A copper-on-boron substitution in c-boron nitride (charge -2, atom: B with 4 N at 1.48 to 1.59 Å, 2.6 Å from the defect) was studied in r2SCAN, where its Bader charge of B (ground state) equals 2.23 e and its change in the Bader charge of B (from the perfect crystal) equals 0.00 e.